Computed values

Formula; Space group; Theory; Thermal expansion along c at 300 K by a learned potential [10⁻⁶/K]
MgPd6PbB; P4/nmm, tetragonal; a learned potential, quasi-harmonic to first order, on a structure that the potential relaxed and DFT didn't; 11.7
Hf2Zr3Ir3N; P6_3/mcm, hexagonal; a learned potential, quasi-harmonic to first order, on a structure that the potential relaxed and DFT didn't; 10.8
Sc2NbSn2B4; P-6m2, hexagonal; a learned potential, quasi-harmonic to first order, on a structure that the potential relaxed and DFT didn't; 11.4
Ba4SrRh6Sb6; Im-3m, cubic; a learned potential, quasi-harmonic to first order, on a structure that the potential relaxed and DFT didn't; 11.4
LuB2C2; P4/mbm, tetragonal; a learned potential, quasi-harmonic to first order, on a structure that the potential relaxed and DFT didn't; 14.6
Sr2Pd3Ag; P6_3/mmc, hexagonal; a learned potential, quasi-harmonic to first order, on a structure that the potential relaxed and DFT didn't; 15.6
Lu2Ni3Zn14; R-3m, rhombohedral; a learned potential, quasi-harmonic to first order, on a structure that the potential relaxed and DFT didn't; 17.0
Ho2AlSi2; P4/mbm, tetragonal; a learned potential, quasi-harmonic to first order, on a structure that the potential relaxed and DFT didn't; 5.3
Li2Mg4Hf9N14; P-3m1, trigonal; a learned potential, quasi-harmonic to first order, on a structure that the potential relaxed and DFT didn't; 9.6
CeCr2B6; Immm, orthorhombic; a learned potential, quasi-harmonic to first order, on a structure that the potential relaxed and DFT didn't; 2.5
Zr3Nb2Si3C; P6_3/mcm, hexagonal; a learned potential, quasi-harmonic to first order, on a structure that the potential relaxed and DFT didn't; 8.6
BaAu4As12; Im-3, cubic; a learned potential, quasi-harmonic to first order, on a structure that the potential relaxed and DFT didn't; 8.5